Computed values

Formula & Symmetry & System & Theory & Result \\
\hline
rhombohedral Mn3 O6 W1 & R3 & (0001) slab & r²SCAN+U+rVV10 & surface energy 1.05 J/m² \\
brownmillerite Sr₂In₂O₅ & - & Pd substitutional on In (Pd_In) & r²SCAN, against HSE06's band edges & defect's donor level, below the conduction-band bottom 0.99 eV; defect's acceptor level, above the valence-band top 1.86 eV; defect's deepest level, from the nearer band edge 0.99 eV; peak of the defect's emission 0.41 eV; defect's classical barrier to capture 0.05 eV \\
tetragonal Ag1 Mn2 Zn9 & P4/mmm & - & r²SCAN & volume 14.2 Å³ per atom \\
tetragonal Be1 Hg1 S2 & I4̄2d & - & r²SCAN+rVV10 & volume 19.0 Å³ per atom \\
hexagonal Al3 Au1 Nb2 & P6₃/mmc & (101̄0) slab & r²SCAN & surface energy 2.02 J/m² \\
hexagonal Hg3 Pd2 Tm3 & P6̄2m & - & r²SCAN & volume 21.7 Å³ per atom \\
triclinic O48 Ru15 Sr16 & P1̄ & neutral O monovacancy (V_O) & r²SCAN & change of the net moment by a vacancy -1.99 μB \\
orthorhombic ordered Hg₀.₂₅Zn₀.₇₅Se & Pmn2₁ & - & HSEsol & magnetic moment 0.00 μB per atom \\